| Formula | Symmetry | Theory | Resistivity at 300 K of a square wire 8 nm wide, with spin-orbit coupling [μΩ cm] |
|---|---|---|---|
| Li5Pd4Pt | P-6m2 | DFT-PBEsol | 7.30 |